First-principles data

We ran r2SCAN on a Zn atom (bonded to 4 O; 2.65 Å from the defect) at interstitial H (charge -1; as a hydroxyl; nearest metals Ga at 2.4 Å, Zn at 2.5 Å, Ga at 2.6 Å, Zn at 2.6 Å and Zn at 3.0 Å) in low-density non-crystalline InGaZnO₄ (mass density 5.24 g/cm³) (remark: not checked against measurements; a learned potential made the glass; metals trap two of the electrons, and in HSE06 such forms are almost never as stable as charge +1; includes a lasting rearrangement of the glass; without the cell's charged background, about 0.2 eV higher per unit of positive charge; with the core hole its sign may differ) and found that its initial-state Zn 1s binding energy relative to the average for zinc in the defect-free film is 0.09 eV and its change in the atom's initial-state Zn 1s binding energy on introducing the defect is 0.16 eV.